DFT results

When Co1 Ga1 Hf1 Ru1 (No. 216) is calculated with MACE-MPA-0 (machine-learned potential), the polycrystalline shear modulus in the Voigt-Reuss-Hill approximation is 82.90 GPa, the E_Hill is 217.4 GPa, the C11 is 282.0 GPa, the C12 is 146.6 GPa, the C44 is 94.91 GPa and the VRH Poisson's ratio is 0.311.
We ran MACE-MPA-0 (machine-learned potential) on La2 O6 Pb1 Sn1 (No. 146) and found that its polycrystalline shear modulus in the Voigt-Reuss-Hill approximation is 32.68 GPa, its E_Hill is 88.46 GPa, its C11 is 173.9 GPa, its C12 is 107.3 GPa, its C13 is 76.98 GPa and its C33 is 99.47 GPa.
When Hg2 In1 Rb1 Se4 (No. 23) is calculated with PET-MAD-S 1.6+D3(BJ) (machine-learned potential), the polycrystalline shear modulus in the Voigt-Reuss-Hill approximation is 10.00 GPa, the E_Hill is 25.85 GPa, the VRH Poisson's ratio is 0.292, the polycrystalline longitudinal elastic wave velocity vl is 2.370 km s⁻¹, the S-wave velocity of the polycrystalline material is 1.284 km s⁻¹ and the Debye temperature from elastic wave velocities is 135.2 K.
When RbNa2BN2 (I4/mmm) is calculated with PET-OMAD-S (machine-learned potential), the polycrystalline shear modulus in the Voigt-Reuss-Hill approximation is 17.74 GPa, the E_Hill is 46.72 GPa, the C11 is 74.77 GPa, the C12 is 20.75 GPa, the C13 is 31.07 GPa and the C33 is 66.90 GPa.
We ran MACE-MPA-0 (machine-learned potential) on B2 Fe2 In1 (No. 65) (remark: not the ground state) and found that its polycrystalline shear modulus in the Voigt-Reuss-Hill approximation is 88.69 GPa, its E_Hill is 224.7 GPa, its VRH Poisson's ratio is 0.267, its polycrystalline longitudinal elastic wave velocity vl is 5.923 km s⁻¹, its S-wave velocity of the polycrystalline material is 3.341 km s⁻¹ and its Debye temperature from elastic wave velocities is 507.4 K.
We ran PBEsol on Al1 In1 O3 (No. 160) and found that its polycrystalline shear modulus in the Voigt-Reuss-Hill approximation is 88.57 GPa, its E_Hill is 231.1 GPa, its C11 is 302.9 GPa, its C12 is 156.4 GPa and its C13 is 132.1 GPa.
When Ti2VSi2Ge (Cmmm) is calculated with PET-MAD-S 1.6 (machine-learned potential), the polycrystalline shear modulus in the Voigt-Reuss-Hill approximation is 33.59 GPa, the E_Hill is 92.89 GPa, the VRH Poisson's ratio is 0.383, the polycrystalline longitudinal elastic wave velocity vl is 5.774 km s⁻¹, the S-wave velocity of the polycrystalline material is 2.515 km s⁻¹ and the Debye temperature from elastic wave velocities is 347.9 K.
When Ba1 F6 V2 (No. 162) is calculated with PBEsol (remark: not the ground state), the polycrystalline shear modulus in the Voigt-Reuss-Hill approximation is 16.22 GPa, the E_Hill is 44.98 GPa, the C11 is 88.28 GPa, the C12 is 63.17 GPa, the C13 is 55.69 GPa and the C33 is 73.88 GPa.
When NbIrSn (F-43m) is calculated with PET-OMAD-S (machine-learned potential), the polycrystalline shear modulus in the Voigt-Reuss-Hill approximation is 60.62 GPa, the E_Hill is 163.5 GPa, the C11 is 255.4 GPa, the C12 is 141.6 GPa, the C44 is 63.22 GPa and the VRH Poisson's ratio is 0.348.
We ran PET-OMat-S (machine-learned potential) on BaLaSn2Ge2 (P-3m1) and found that its polycrystalline shear modulus in the Voigt-Reuss-Hill approximation is 18.49 GPa, its E_Hill is 48.38 GPa, its C11 is 66.79 GPa, its C12 is 39.64 GPa, its C13 is 29.32 GPa and its C33 is 54.22 GPa.
When Hf1 Mo1 S3 Te1 (No. 156) is calculated with rVV10, the polycrystalline shear modulus in the Voigt-Reuss-Hill approximation is 12.70 GPa, the E_Hill is 34.63 GPa, the C11 is 86.19 GPa, the C12 is 60.99 GPa, the C13 is 14.93 GPa and the C33 is 55.59 GPa.
We ran MACE-MPA-0+D3(BJ) (machine-learned potential) on As1 Bi2 Ge2 Mg2 P1 (No. 5) (remark: doubtful: it relaxed to a cell whose proportions differ from the given one's by over 8%) and found that its polycrystalline shear modulus in the Voigt-Reuss-Hill approximation is 6.91 GPa, its E_Hill is 19.67 GPa, its frequency of the highest optical mode at Γ in the computed cell is 366.4 cm⁻¹, its VRH Poisson's ratio is 0.423, its polycrystalline longitudinal elastic wave velocity vl is 3.075 km s⁻¹ and its S-wave velocity of the polycrystalline material is 1.123 km s⁻¹.